Within r2SCAN meta-GGA, Li2UO3 (C2/m, #12) is found to have a net spin moment of 0.3 μ_B/atom.
AgNi8In3 (R3m, #160) (+1.5% (10-10) biaxial strain, out-of-plane dimension fixed) was studied in DFT (PBEsol), where its DOS within ~0.4 eV of EF equals 1.140 states/eV per atom, its total energy per atom referenced to zero strain equals 6.025 meV/atom and its mean in-plane stress (negative in compression) equals 4.824 GPa.
Pb2CdSn3S6 (C2/m, #12) was studied in N12-SX, where its E_onset (α = 10 μm⁻¹) equals 1.345 eV, its optical reflectivity at a wavelength of 589 nm equals 48.95 %, its optical constant n at 589 nm equals 5.333, its imaginary refractive index (589 nm) equals 1.296, its optical constant n at 193 nm equals 0.967 and its imaginary refractive index (193 nm) equals 2.041.
Within HSE06 hybrid DFT, Ta6V2Pd (Immm, #71) (under uniaxial strain of +0.5% in the [010] direction) is found to have a mean atomic volume of 17 Å³/atom.
Within DFT (PBEsol), Rh2VAl (Fm-3m, #225) is found to have a DOS within ~0.2 eV of EF of 1.329 states/eV per atom, a mean Fermi velocity ⟨vF⟩ of 1.793 10⁵ m/s, a spin polarization near the Fermi level of 63.59 % and a maximum local spin moment of 1.076 μB.
InTlF6 (R-3) (on the lattice of BiTlF6) was studied in revTPSS (remark: doubtful), where its harmonic average of the effective mass of holes over crystal directions equals 1.724 mₑ.
BaSeP2O8 (C2/m, #12) was studied in AM05, where its mean atomic volume equals 14 Å³/atom.
Within DFT (PBEsol), SrPtSn3 (I4mm, #107) is found to have a lowest optical phonon frequency at Γ (imaginary shown as negative) of 53.04 1/cm.